rhombohedral scandium(III) fluoride in No. 167 by PBEsol -> elastic constant C44 47.61 GPa, highest zone-centre vibration of the computed cell 637.4 cm⁻¹, Poisson's ratio (Hill average) 0.108, longitudinal speed of sound in a polycrystal 5.174 km/s, transverse speed of sound in a polycrystal 3.430 km/s, elastic Debye temperature 441.1 K
Hf6NiGe2 in P-62m by PBEsol -> volume 18.5 Å³/atom